First-principles data

## SnSiTe3 (space group P-31m)
r2SCAN+rVV10 results
formation energy per atom: -0.2 eV atom⁻¹